Crystal; Symmetry; System; Functional; Remark; Result
MgMoRh2; P4/mmm, tetragonal; neutral Rh-on-Mo antisite, 32-atom cell; PBEsol; -; density of states within about 0.4 eV of the Fermi level 0.648 states/eV per atom
Zr2TiN2; C2/m, monoclinic; -; PET-OMAD-S (machine-learned potential); without LO-TO splitting; top optical phonon 592 cm⁻¹
BaSrBiF2; I4mm; (100) surface, 8.2 Å film; HSE12s; -; work function 2.77 eV
Pd2In(110); C2/m, monoclinic; 7.4 Å film; HSE06; -; work function 4.21 eV